Computed values

Formula & Case & Theory & Remark & Calculated mean energy of the lowest impurity band in the gap (above the valence band edge) [eV] & Calculated bottom of the lowest impurity band in the gap (above the valence band edge) [eV] & Calculated top of the lowest impurity band in the gap (above the valence band edge) [eV] & Filling of the lowest impurity band in the gap [%] & Share on Sn of the lowest impurity band in the gap [%] & Share on Sn's neighbors of the lowest impurity band in the gap [%] \\
\hline
Sn-substituted 4H-SiC (P63mc, 2.78% of C atoms replaced, dopant density 1.3×10²¹ cm⁻³) & periodic array of neutral dopants, site beside 4 Si (hexagonal), at the undoped r2SCAN lattice, site symmetry 3m, no spin-orbit coupling & TASK on r²SCAN geometries & not checked against measurements; another form is close in energy, and other methods may prefer it; the valence band edge is ill-defined & 0.41 & 0.16 & 0.52 & 100 & 34 & 22 \\